DFT results

GaNaGe2O6 pyroxene by DFT (r2SCAN) → E_form -1.95 eV/atom